Calculated properties

Co2B (space group I4/mcm), (100) surface, 9.8 Å film; HISS; electronic DOS in a window of about ±0.2 eV centered on the Fermi energy 0.089 states/eV per atom; spin polarization around the Fermi energy 99.13 %; highest spin moment of any atom 1.854 μB
W$_{2}$IrRh, (110) film, about 8 Å thick, with Cu for the outermost Rh; HSEsol; electronic DOS in a window of about ±0.2 eV centered on the Fermi energy 0.559 states/eV per atom
ScNbGe (001) surface (space group I4/mmm), 14.8 Å film; r²SCAN+SOC; electronic DOS in a window of about ±0.2 eV centered on the Fermi energy 0.791 states/eV per atom
Cu$_{2}$MoCl$_{6}$ (space group R3); vdW-DF2; electronic DOS in a window of about ±0.2 eV centered on the Fermi energy 0.522 states/eV per atom; spin polarization around the Fermi energy 100 %; highest spin moment of any atom 1.711 μB
IrAl$_{2}$ (001) surface (space group Cmcm), 17.8 Å film; PBEsol; electronic DOS in a window of about ±0.2 eV centered on the Fermi energy 0.299 states/eV per atom
Ru$_{5}$Ni$_{3}$ (11$\bar{2}$0) surface (space group P3m1), 6.6 Å film; HSE06; electronic DOS in a window of about ±0.2 eV centered on the Fermi energy 0.770 states/eV per atom
Ca$_{3}$ZnAl$_{3}$Ge$_{2}$ (10$\bar{1}$0) surface (space group P$\bar{6}$2m), 6.0 Å film; PBEsol; electronic DOS in a window of about ±0.2 eV centered on the Fermi energy 0.881 states/eV per atom
Sc$_{2}$Pd$_{3}$Au$_{4}$ (100) surface (space group C2/m), 8.6 Å film; MGGAC; electronic DOS in a window of about ±0.2 eV centered on the Fermi energy 0.556 states/eV per atom
SrLa4Pt4, (100) film, about 10 Å thick (on the ordered crystal's own axes), with Y for the outermost La; HSE06; electronic DOS in a window of about ±0.2 eV centered on the Fermi energy 0.559 states/eV per atom
MnFeAs (space group P-62m), (10-10) surface, 21.4 Å film; PBEsol; electronic DOS in a window of about ±0.2 eV centered on the Fermi energy 0.540 states/eV per atom; spin polarization around the Fermi energy -48.33 %; highest spin moment of any atom 3.326 μB
Co4PdNi (space group Amm2), (010) surface, 6.4 Å film; HSE06 (remark: doubtful: the run may have ended in a false, metastable or unconverged electronic or spin state); electronic DOS in a window of about ±0.2 eV centered on the Fermi energy 0.193 states/eV per atom; spin polarization around the Fermi energy -0.03 %; highest spin moment of any atom 2.262 μB
MgNi$_{5}$ (100) surface (space group Cmmm), 10.7 Å film; WC; electronic DOS in a window of about ±0.2 eV centered on the Fermi energy 1.438 states/eV per atom; spin polarization around the Fermi energy -69.05 %; highest spin moment of any atom 0.641 μB
Nb4GeC2Sb (space group P-6m2), (11-20) surface, 8.2 Å film; r²SCAN+SOC; electronic DOS in a window of about ±0.2 eV centered on the Fermi energy 0.653 states/eV per atom
BaHfAs$_{2}$ (space group P6$_{3}$/mmc); r2SCAN; electronic DOS in a window of about ±0.2 eV centered on the Fermi energy 0.141 states/eV per atom
Co4NiAl5 (space group P4/mmm), (110) surface, 6.0 Å film; SG4; electronic DOS in a window of about ±0.2 eV centered on the Fermi energy 0.724 states/eV per atom
ZrTi$_{5}$C$_{6}$ (010) surface (space group C2/m), 9.3 Å film; LDA; electronic DOS in a window of about ±0.2 eV centered on the Fermi energy 0.388 states/eV per atom
Y$_{2}$Pt$_{4}$InGa (10$\bar{1}$0) surface (space group P$\bar{3}$m1), 11.5 Å film; LDA; electronic DOS in a window of about ±0.2 eV centered on the Fermi energy 0.514 states/eV per atom
ScPdIn$_{2}$ (001) surface (space group Cmcm), 14.5 Å film; PBEsol; electronic DOS in a window of about ±0.2 eV centered on the Fermi energy 0.490 states/eV per atom
In$_{3}$Ga$_{2}$Sn$_{2}$ (110) surface (space group C2/m), 9.1 Å film; HSE06; electronic DOS in a window of about ±0.2 eV centered on the Fermi energy 0.329 states/eV per atom
LaYRuCu, (110) film, about 7 Å thick, with Ni for the outermost Cu; r2SCAN (remark: doubtful); electronic DOS in a window of about ±0.2 eV centered on the Fermi energy 0.590 states/eV per atom
WIr$_{3}$Co$_{2}$, (110) film, about 8 Å thick (on the ordered crystal's own axes); HISS (remark: doubtful: the run may have ended in a false, metastable or unconverged electronic or spin state); electronic DOS in a window of about ±0.2 eV centered on the Fermi energy 0.342 states/eV per atom; spin polarization around the Fermi energy 10.52 %; highest spin moment of any atom 2.488 μB
Zr2Ge (space group I4/mcm), (101) surface, 8.3 Å film; r2SCAN; electronic DOS in a window of about ±0.2 eV centered on the Fermi energy 0.754 states/eV per atom
Ta$_{3}$AsP$_{2}$ (11$\bar{2}$0) surface (space group P$\bar{6}$m2), 9.9 Å film; r2SCAN; electronic DOS in a window of about ±0.2 eV centered on the Fermi energy 0.332 states/eV per atom
Au$_{4}$CuGa (010) surface (space group Cmmm), 21.7 Å film; r2SCAN (remark: doubtful); electronic DOS in a window of about ±0.2 eV centered on the Fermi energy 0.250 states/eV per atom
Ir8Cu (space group I4/mmm); HSEsol; electronic DOS in a window of about ±0.2 eV centered on the Fermi energy 0.790 states/eV per atom
NbO, (110) film, about 10 Å thick; vdW-DF2; electronic DOS in a window of about ±0.2 eV centered on the Fermi energy 0.630 states/eV per atom
BaPdZnAl (11$\bar{2}$0) surface (space group R3m), 4.4 Å film; TASK; electronic DOS in a window of about ±0.2 eV centered on the Fermi energy 0.633 states/eV per atom
Cu$_{4}$Al (space group P$\bar{3}$m1); LDA; electronic DOS in a window of about ±0.2 eV centered on the Fermi energy 0.315 states/eV per atom
BaRh2Sn (space group P63/mmc); r²SCAN+SOC; electronic DOS in a window of about ±0.2 eV centered on the Fermi energy 0.657 states/eV per atom
V$_{5}$Ru$_{2}$ (space group C2/m); rVV10; electronic DOS in a window of about ±0.2 eV centered on the Fermi energy 0.673 states/eV per atom
Ti$_{3}$SnC (100) surface (space group P4/mbm), 11.8 Å film; OFR2; electronic DOS in a window of about ±0.2 eV centered on the Fermi energy 1.011 states/eV per atom
RuO$_{2}$ (110) surface (space group C2/m), 9.0 Å film; HSE03; electronic DOS in a window of about ±0.2 eV centered on the Fermi energy 0.271 states/eV per atom